First-principles data

1. orthorhombic silver aluminum oxide: r²SCAN shear modulus 32.0 GPa, Young's modulus 88.3 GPa, Poisson ratio 0.38, density 5.44 g/cm³, hydrostatic bulk modulus 119 GPa, universal anisotropy index 0.21